Compound; Space group; System; Method; Remark; Result
a-La2O3; -; reaction La-O + H2O → La-OH + H-O of one molecule with one La-O bond, single 2.45 Å bond chosen for low E_TS, 6 O around the attacked La and 4 La around the leaving O, whose other bonds make 91°, 102° and 152° with this one; rev-vdW-DF2 on r²SCAN+rVV10 geometries; "barely checked against measurements; a learned potential made the glass; other bonds change too; probably about 0.2 eV too low, to judge by coupled cluster on molecules; the search is unsure in glasses with a metal; next to no barrier is left with zero-point energy; the attacked bond doesn't fully break"; E_TS − E(lowest state of the molecule beside the bond) 0.04 eV
added fluorine atom in amorphous Ru70Ta30; -; ensemble average over cells, tunneling effects ignored; RPBE + harmonic transition-state theory on rescaled r²SCAN geometries and vibrations; "not checked against measurements; the glass itself settled at a site, which makes this unsure; a most stable site has a host atom moved to another place, and a lower one may have been missed; an unconverged hop may be higher; for H in metallic glasses such barriers are mostly above the measured ones; a learned potential made the glass; may be off by several orders of magnitude"; "base-10 logarithm of the diffusivity in m²/s at 25 °C -38.1; base-10 logarithm of the diffusivity in m²/s at 100 °C -31.8; base-10 logarithm of the diffusivity in m²/s at 400 °C -20.6"
baddeleyite (zirconia); -; Mn_Zr, charge 0, spin 3/2, about C1 symmetry, nucleus: Zr with 7 O at 2.06 to 2.28 Å, 3.3 Å from the atom with the most spin; r²SCAN on HSE06 geometries; -; ∫(ρ↑ − ρ↓) dV over the atom's Voronoi cell 0.006 electrons
the gas-phase dissociative electron attachment e⁻ + Mn(CF3)(CO)4 → Mn(CO)4⁻ + CF3; -; -; ωB97M-V//ωB97X-D3(BJ); "not checked against measurements; far from the other functionals; the double hybrid and the other functionals disagree"; thermodynamic threshold energy at 0 K 1.04 eV
reaction Cu(CH3C(O)CHC(CH2)O)(P(CH3)3)* → Cu(P(CH3)3)* + CH3C(O)CHC(CH2)O* on Al/Cu-terminated η2-CuAl(001) (axes b < c < a); -; -; RPBE//rev-vdW-DF2; "this method puts whole depositions too far uphill; a bond is so stretched that an adsorbate may be little more than its pieces"; energy change of the surface reaction, each species adsorbed on its own -0.69 eV
aqueous conversion of [B(C2H3O2)2(OH)(H2O)] (tetrahedral, singlet, ligand bound by 2 carboxyl O) to [B(C2H3O2)(C2H4O2)(OH)2] (tetrahedral, singlet, ligand bound by 2 carboxyl O, protonated at carboxyl O); -; "balanced by liquid water; ligand, in any protonation state: acetate"; ωB97M-V/SMD//B3LYP-D4 with 12 explicit outer waters and a learned potential's vibrations; "not checked against measurements; unsure by about 10 kJ/mol"; Gibbs energy change under standard-state conditions at 25 °C 11.0 kJ/mol
indium nitride; -; O_i, charge state +1, 1 unpaired electron; r2SCAN; -; "nearest-neighbor O–N distance 1.37 angstrom; nearest-neighbor O–In distance 2.17 angstrom; d(O–In) for the 2nd closest In atom 2.18 angstrom"
In-Zn-O in the amorphous phase (In:Zn at. ratio 1:1); -; "O atom (neighbours Zn at 1.95 Å (which has 4 O), Zn at 1.97 Å (4 O), In at 2.09 Å (6 O), In at 2.47 Å (5 O); 2.95 Å from the defect) at an O vacancy holding one H (charge +1; as H on metal; the missing O was bonded to 1 In and 2 Zn; nearest metals Zn at 1.7 Å, Zn at 1.9 Å, In at 2.2 Å, Zn at 3.3 Å and Zn at 3.5 Å)"; HSE06 on r²SCAN geometries; "such values missed their lab check; a learned potential made the glass; the sign means little, as η is near 1"; "¹⁷O quadrupolar coupling constant C_Q 2.32 MHz; η_Q 0.92"
clean Si0.5Ge0.5(100)-p(2×2) surface with buckled dimers; -; one impact of a neutral 15 eV Ar atom, normal impact, 0.1 Å off the highest Si site, straight-line path 0.10 Å from an Si 0.9 Å beneath the top and 1.97 Å from an Ge 3.1 Å beneath the top, slab temperature 0 K, depth zero at the host's top atom, positive beneath and negative above it; r²SCAN molecular dynamics; one trajectory, not a mean; "potential energy gain after 61.9 fs 9.51 eV; potential energy gain after 84.9 fs 6.34 eV; potential energy gain after 126.9 fs 9.57 eV; potential energy gain after 168.9 fs 9.87 eV; potential energy gain after 210.9 fs 8.97 eV; potential energy gain after 252.9 fs 8.10 eV"
single Co adatom on the diamond(111)–H surface at full termination, one H per top C site; -; -; r²SCAN+rVV10; "this method missed its lab check on metal adatoms; it has partly or wholly broken a bond of the surface"; adatom binding energy relative to the free atom (negative = bound) -0.490 eV
borophosphosilicate glass with three B and two P to 14 Si (modelled as Si28B6P4O75); -; reaction B-O + HBr → B-Br + H-O of one molecule with one B-O bond, at one 1.38 Å bond picked as typical, with the attacked B bonded to 3 O, and the leaving O to 1 B and 1 P at an angle of 142° to the bond; PBE0-D3(BJ) on r²SCAN+rVV10 geometries; "barely checked against measurements; the glass is a bond-switching model; probably about 0.2 eV too low, to judge by coupled cluster on molecules; a higher saddle may lie on the way"; "reaction barrier measured from the free molecule and the empty glass 1.62 eV; E_TS − E(lowest state of the molecule beside the bond) 1.64 eV"
α-cristobalite SiO2(101) with 4.9 single silanols per nm²; -; gain peak (mostly the O-H stretch of OH bonded to Si) in the infrared difference spectrum (after less before, reacting groups only, field normal to the surface, 20 cm-1 line width) of the step O-Hf(C5H5)2Cl* + H2O → O-Hf(C5H5)2(OH)* + HCl (earlier: HfCp2Cl2 binds at O-H and loses Cl as HCl), 1.6 nm² cell; r²SCAN+rVV10; "such values missed their lab check in r2SCAN+rVV10; the product may have lower forms"; harmonic frequency ω 3820 cm-1
BN; F-43m; Zn on B's site, charge 0, spin 1/2, about C3v symmetry, nucleus: N with 4 B at 1.56 to 1.57 Å, 2.38 Å from the atom with the most spin, mean of 3 alike; r²SCAN on HSE06 geometries; in a test radical the isotropic part was over 25% off the all-electron value; "isotropic hyperfine parameter A_iso of ¹⁴N 5.69 MHz; axial part b of the ¹⁴N hyperfine interaction (A∥ = a_iso + 2b) 3.14 MHz"
otherwise H-covered AlN(0001); -; "reaction B(C2H5)3(g) + NH2* → NH(B(C2H5)2)* + C2H6(g) (exchange with a surface group; the two bonds swap partners) at a surface Al atom, H on three top atoms in four, a neighbouring Al bears H, 1.00 nm² cell"; HSE06-D3(BJ)//r²SCAN+rVV10; "its k-points omit Γ, so the gap may be too wide; the surface rearranged as it relaxed"; E_LUMO − E_vac of the slab after reaction, with any gaseous byproduct removed -2.90 eV
S on O's site near the interface of amorphous HfO2 on monolayer MoS2; -; 1.4 Å into the amorphous HfO2 from interface 2, at a site bonded to 4 Hf, Fermi level at the VBM of monolayer MoS2, against orthorhombic S8 and O2 molecules; HISS; "one site in one model; includes a wider rearrangement of the stack; not checked against measurements"; "formation energy for a defect charge of +1 3.11 eV; formation energy for a defect charge of 0 4.26 eV"
bare amorphous Al2O3; -; "In atom (in C2H6In; bonded to 2 C, and to 2 O of the surface) of reacted InMe3 (split into C2H6In (on O) and CH3 (on Al)), coverage 0.90 per nm²"; HSE06 ΔSCF on r²SCAN+rVV10 geometries; "its lab check passed, but had no case like this; one small patch, and a learned potential made the glass; its calibration, in a metal, may not carry over; other products may be lower"; In 3d5/2 binding energy (referenced to the vacuum level of the adsorbate-free surface, calibrated to one measured line) 450.46 eV
Ruddlesden-Popper Sr4Ti3O10 with 2 K for Sr and 2 Ta for Ti in 2 formula units; -; lowest arrangement found, stress-free, space group C2, the ideal Ruddlesden-Popper cell's axes a ≤ b; PBEsol; "the same calculation in r2SCAN+rVV10 missed its lab check; the Ruddlesden-Popper cell can't hold tilts that may lower it; the cell is polar, so this may be a frozen ferroelectric's response"; "ω_soft (E ∥ a) 38 cm-1; soft phonon frequency for polarization along b 38 cm-1; soft-mode frequency (E ∥ c) 123 cm-1; relative contribution of the soft mode to the lattice dielectric constant along a 0.11; soft-mode fraction of the ionic dielectric constant along b 0.13; fraction of the c-axis ionic permittivity due to the soft mode 0.11"
hafnium oxide; Pca21; (Y_Hf–Y_Hf) defect complex, most stable configuration of each charge state; r2SCAN; not checked against measurements; "relaxation volume ΔV_rel of the 0 charge state 18.6 Å^3; formation energy sensitivity to equibiaxial tensile strain in the (001) plane for the defect with charge 0, ∂E_form/∂ε -322 meV/%; dE_f/dε (uniaxial stress ∥ [100], tensile ε > 0, q = 0) -57 meV/%"
gallium nitride; -; (F_i–S_N) defect complex, Cs-symmetric defect, net charge 0; HSE06 at r²SCAN's lattice; -; interatomic distance d_F–Ga from the defect F, averaged over 2 adjacent Ga atoms 1.986 angstrom
Hf-substituted GaN (P63mc, Ga-site dopant fraction 1.39%, dopant density 6.1×10²⁰ cm⁻³); -; periodic dopants in charge state q = 0, undoped lattice parameters from r2SCAN, w/o SOC; TASK on r²SCAN geometries; not checked against measurements; "carrier group velocity at the Fermi surface divided by that of the pristine host band, corrected for the array's zone folding 0.99; fraction of spectral weight remaining in the unfolded band at the Fermi surface (FS) 98 %; Hf-projected weight of the band at E_F 0.6 %; site-projected band weight at the Fermi surface (replaced atom, before doping) 0.5 %"
rhombohedral bismuth telluride; R-3m; Gd_Bi; HSE06; this method missed its lab check; stable dopant charge state q (the only one) 0.00 e
a free-standing (100) film of 6 cation layers cut from non-polar orthorhombic (Pbcn) Hf0.5Zr0.5O2; -; indexed on a 4.9 × 5.7 × 5.2 Å cell, Hf and Zr in alternate planes, with 1 × (O replaced by NH) on each face per 30 Å² cell; LDA on r²SCAN+rVV10 geometries; "not checked against measurements; it may have no barrier to the lower form; only metastable"; "E_surf (mean of both faces, relative to the crystal and free NH3 and H2O at 0 K) 2.69 J/m²; energy with respect to the bulk monoclinic (P21/c) phase and isolated NH3 and H2O molecules at 0 K 1023.0 meV per cation"
InAl3As4; P-43m; Rh_Al, ordered alloy; DD-RSH-CAM; -; "distance between Rh and its nearest neighbor As in the +1 charge state 2.40 angstrom; off-center distance of the Rh dopant, charge state +1 0.02 angstrom; distance between Rh and its nearest neighbor As in the 0 charge state 2.40 angstrom; off-center distance of the Rh dopant, charge state 0 0.15 angstrom; distance between Rh and its nearest neighbor As in the -1 charge state 2.48 angstrom; off-center distance of the Rh dopant, charge state -1 0.01 angstrom"
P replacing Si near the interface of Si4O5N2 on Si(001); -; z = 1.6 Å into a-Si4O5N2 (z = 0 at interface 2), bonding neighbors: 1 N, 3 O; HISS; "one site in one model; shallow levels aren't counted"; thermodynamically stable charge state across the entire band gap of Si 1 e